- rhombohedral Ba2HF3 [#160], oxygen incorporated on the fluorine sublattice (O_{F}) (site 3 of 3), substituted fraction x = 1/12: vdW-DF2 net spin moment of the cell 1 μB, largest spin moment on one atom 0.552 μB
- layered hexagonal AlN [#194], oxygen incorporated on the nitrogen sublattice (O_{N}), substituted fraction x = 1/24: r²SCAN (remark: doubtful) net spin moment of the cell 0.259 μB, largest spin moment on one atom 0.008 μB
- CsHgSb [P63/mmc], Sn substituting for Sb, 25% Sn: LDA (remark: doubtful) net spin moment of the cell 0.404 μB, largest spin moment on one atom 0.080 μB
- monoclinic Cu2GaAlO4 [#12], neutral aluminum vacancy (V_{Al}), +2.4% biaxial strain in the (10-10) plane, 32-atom supercell: PBEsol net spin moment of the cell 3 μB, largest spin moment on one atom 0.270 μB
- stishovite (SiO2), bismuth incorporated on the silicon sublattice (Bi_{Si}), substituted fraction x = 1/8: r2SCAN+rVV10 (remark: doubtful) net spin moment of the cell 0.500 μB, largest spin moment on one atom 0.119 μB
- trigonal MgCdSSe [#156], silver incorporated on the cadmium sublattice (Ag_{Cd}), substituted fraction x = 1/9: PBEsol (remark: doubtful: the moment doesn't fit the electron count, so bands are partly filled on this k-mesh) net spin moment of the cell 0.775 μB, largest spin moment on one atom 0.126 μB
- trigonal NiAs2O6 [#162], neutral nickel interstitial (Ni_{i}), periodic cell with 27 atoms: PBE (remark: doubtful: the moment doesn't fit the electron count, so bands are partly filled on this k-mesh) net spin moment of the cell 6.219 μB, largest spin moment on one atom 1.393 μB
- hexagonal ordered Ge1.5Si1.5N4 [#174], carbon incorporated on the nitrogen sublattice (C_{N}) (next to 3 Ge), substituted fraction x = 1/16: vdW-DF-cx (remark: doubtful) net spin moment of the cell 1 μB
- MgZnW2O8 [P2], Cl substituting for O (site 3 of 4), 1 in 16: PBE net spin moment of the cell 1 μB, largest spin moment on one atom 0.653 μB
- hexagonal RbPb2PBr2 [#187], sulfur incorporated on the phosphorus sublattice (S_{P}), substituted fraction x = 1/4: PBE (remark: doubtful) net spin moment of the cell 0.319 μB, largest spin moment on one atom 0.014 μB
- monoclinic ordered Ge0.25Si0.75 [#5], neutral fluorine interstitial (F_{i}), periodic cell with 24 atoms: PBEsol (remark: doubtful) net spin moment of the cell 0.002 μB, largest spin moment on one atom 0.000 μB
- rock-salt NaF [Fm-3m], neutral Na interstitial, 32-atom cell: r²SCAN (remark: doubtful) net spin moment of the cell 0.342 μB, largest spin moment on one atom 0.004 μB
- GeBi2S2Te2, chlorine incorporated on the sulfur sublattice (Cl_{S}) (6-fold site) in a sheet, substituted fraction x = 1/8: PBE (remark: doubtful) net spin moment of the cell 0.000 μB, largest spin moment on one atom 0.000 μB
- tetragonal RbAgO [#139], lead incorporated on the silver sublattice (Pb_{Ag}), substituted fraction x = 1/12: r²SCAN (remark: doubtful) net spin moment of the cell 1 μB
- LaYAl2O6 [R32], Si substituting for Al, 1 in 8: PBE (remark: doubtful) net spin moment of the cell 0.401 μB, largest spin moment on one atom 0.026 μB
- K2MnTe2 [C2/c], Bi substituting for Mn, 1 in 6: PBE net spin moment of the cell 26 μB, largest spin moment on one atom 4.215 μB
- monoclinic SiGeN2O [#4], arsenic incorporated on the oxygen sublattice (As_{O}), x_As = 25%: PBE+D3(BJ) net spin moment of the cell 1 μB, largest spin moment on one atom 0.925 μB
- tetragonal Ba2CaMoO6 [#87], neutral oxygen vacancy (V_{O}) (6-fold site), periodic cell with 30 atoms: PBE (remark: doubtful: the moment doesn't fit the electron count, so bands are partly filled on this k-mesh) net spin moment of the cell 1.861 μB, largest spin moment on one atom 0.257 μB
- rhombohedral LaSc2RuO6 [#146], phosphorus incorporated on the oxygen sublattice (P_{O}) (3-fold site), substituted fraction x = 1/24: r²SCAN net spin moment of the cell 5 μB, largest spin moment on one atom 0.701 μB
- monoclinic ordered In0.4Al0.6As [#8], neutral arsenic vacancy (V_{As}) (site 1 of 5), periodic cell with 30 atoms: revPBE (remark: doubtful) net spin moment of the cell 0.333 μB, largest spin moment on one atom 0.029 μB
- trigonal ordered W0.5Mo0.5S2 [#164], neutral molybdenum interstitial (Mo_{i}), periodic cell with 48 atoms: optB86b-vdW (remark: doubtful: the moment doesn't fit the electron count, so bands are partly filled on this k-mesh) net spin moment of the cell 0.845 μB, largest spin moment on one atom 0.276 μB
- monoclinic TiSi2O6 [#5], neutral silicon vacancy (V_{Si}), periodic cell with 36 atoms: PBE net spin moment of the cell 4 μB, largest spin moment on one atom 0.743 μB
- monoclinic Bi2Sb2STe5 [#8], tin incorporated on the antimony sublattice (Sn_{Sb}) (site 1 of 2), substituted fraction x = 1/6: rVV10 (remark: doubtful) net spin moment of the cell 0.297 μB, largest spin moment on one atom 0.025 μB
- Mo4S6SeTe [P3m1], Cl substituting for S (site 5 of 6), 1 in 18: vdW-DF-cx (remark: doubtful) net spin moment of the cell 0.352 μB, largest spin moment on one atom 0.081 μB